Calculated properties

We ran DFT-r2SCAN on an O atom (bonded to 1 In and 2 Zn; 2.63 Å from the defect) at interstitial H (charge -1; as a hydroxyl; nearest metals In at 2.4 Å, In at 2.5 Å, Zn at 2.6 Å, Zn at 2.8 Å and Ga at 3.1 Å) in amorphous InGaZnO4 of low density (5.24 g/cm³) (remark: not checked against measurements; a learned potential made the glass; metals trap two of the electrons, and in HSE06 such forms are almost never as stable as charge +1; includes a lasting rearrangement of the glass; without the cell's charged background, about 0.2 eV higher per unit of positive charge; with the core hole its sign may differ) and found that its O 1s BE shift (initial state only) vs. mean O BE of the defect-free film is -0.54 eV and its O 1s binding energy shift without final-state effects, relative to the same atom in the absence of the defect is -0.31 eV.